Calculated properties

r2SCAN predicts that Ca2RuH6 (Fm-3m) has an averaged Ca self-IFC of 90 N/m, an averaged Ru self-IFC of 484 N/m and an averaged H self-IFC of 82 N/m.
r²SCAN+rVV10 predicts that In3SbS2 (Pmn2_1) has an averaged In self-IFC of 70 N/m, an averaged Sb self-IFC of 99 N/m and an averaged S self-IFC of 55 N/m.
r²SCAN+rVV10 predicts that LiGaBr4 (lithium tetrabromogallate) (P2_1/c) has an averaged Li self-IFC of 20 N/m, an averaged Ga self-IFC of 197 N/m and an averaged Br self-IFC of 77 N/m.
r2SCAN gives Ca4MgSi2N6 (Fddd) an averaged Ca self-IFC of 121 N/m, an averaged Mg self-IFC of 163 N/m, an averaged Si self-IFC of 557 N/m and an averaged N self-IFC of 256 N/m.
r²SCAN+rVV10 gives AgCrP2Se6 (C2) an averaged Ag self-IFC of 25 N/m, an averaged Cr self-IFC of 153 N/m, an averaged P self-IFC of 287 N/m and an averaged Se self-IFC of 123 N/m.
r²SCAN+U predicts that the magnesium nickel iron oxide MgNiFe4O8 (C2/m) has an averaged Mg self-IFC of 189 N/m, an averaged Ni self-IFC of 218 N/m, an averaged Fe self-IFC of 276 N/m and an averaged O self-IFC of 207 N/m.
r2SCAN predicts that the silver selenide AgSe2 (Pnnm) has an averaged Ag self-IFC of 58 N/m and an averaged Se self-IFC of 106 N/m.
r²SCAN+rVV10 predicts that the magnesium mercury telluride Mg2HgTe3 (Cc) has an averaged Mg self-IFC of 80 N/m, an averaged Hg self-IFC of 62 N/m and an averaged Te self-IFC of 97 N/m.